formula & method & remark & minimum activation energy for surface diffusion by hopping [eV] \\
\hline
single Pt adatom on 1 ML pseudomorphic Pt/Ru(0001) & r2SCAN+rVV10 & not checked against measurements; the added element's arrangement is assumed & 0.187 \\
a single Al adatom on Si(100)-(2×1), with one Cl on each dimer atom & r2SCAN+rVV10 & this method missed its lab check on barriers; a lower site between the capping atoms may have been missed; may depend on the cell and k-mesh & 0.370 \\